Simulation summary

When Na (space group Im-3m) (+3.38% shear strain between [110] and [001]) is calculated with DFT-r2SCAN, the electron-phonon coupling constant λ is 0.165 and the electrons' mean free path at 300 K is 47.07 nm. Experimentally, unstrained Na (Im-3m) has an electron–phonon coupling constant of 0.16 (empirical, from tunnelling, Tc and specific heat).

We ran DFT-PBEsol on body-centered cubic Nb and found that its electron-phonon coupling constant λ is 1.388 and its electrons' mean free path at 300 K is 2.737 nm. In experiments on it, the electron–phonon coupling constant is 1 (approximate).

We ran DFT-PBEsol on Mg2Zn (space group Fm-3m, no. 225) and found that its electron-phonon coupling constant λ is 0.294 and its electrons' mean free path at 300 K is 18.56 nm.

We ran DFT-PBEsol on CrB-type TaB and found that its electron-phonon coupling constant λ is 0.239 and its electrons' mean free path at 300 K is 18.00 nm.